DFT results

Compound  Case  Theory  Remark  IAO partial charge on C in the ground state [e]
SiO₂ on the basal planes of 4H-SiC  added C atom (bonded to 2 C at 1.47 to 1.49 Å and 2 Si at 1.95 to 2.01 Å; 2.2 Å into the 4H-SiC from the interface at the C face (000-1) of 4H-SiC) at interstitial C (charge -1; spin moment 1 μB; 2.2 Å into the 4H-SiC from the interface at the C face (000-1) of 4H-SiC) in a stack  HSE06 hybrid DFT  one small model of the interface  -0.49